Formula; Symmetry; Case; Method; Remark; Surface energy [J/m2]
Nb2W5; C2/m; (001) surface, 15.7 Å film; DFT-PBE; doubtful: it includes the strain energy of another functional's geometry; 3.54
cubic InN; -; (110) facet, 8.8 Å thick film; DFT-r2SCAN; -; 1.53
TlSbPBr; R3m; (112̄0) facet, 6.0 Å thick film; PET-OMat-S (machine-learned potential); -; 0.19
B1 PbS; -; (110) facet, 12.5 Å thick film; PW91; doubtful: it includes the strain energy of another functional's geometry; 0.29